Ga6HfSc2 (P6/mmm, hexagonal)
functional: DFT-r2SCAN
shear modulus: 56.4 GPa
Young's modulus: 143 GPa
Poisson ratio: 0.27
density: 7.35 g/cm³
hydrostatic bulk modulus: 100 GPa
universal anisotropy index: 1.3

MgInGaSe4 (I-4)
functional: r²SCAN+rVV10
shear modulus: 17.4 GPa
Young's modulus: 44.9 GPa
Poisson ratio: 0.29
density: 4.62 g/cm³
hydrostatic bulk modulus: 35.4 GPa
universal anisotropy index: 1.5

W4VO12 (Fmmm, orthorhombic)
functional: r²SCAN+U
shear modulus: 119 GPa
Young's modulus: 289 GPa
Poisson ratio: 0.22
density: 7.83 g/cm³
hydrostatic bulk modulus: 170 GPa
universal anisotropy index: 1.4

6H-perovskite Os2Ba3LiO9
functional: DFT-r2SCAN
shear modulus: 37.4 GPa
Young's modulus: 98.9 GPa
Poisson ratio: 0.32
density: 7.60 g/cm³
hydrostatic bulk modulus: 93.6 GPa
universal anisotropy index: 0.50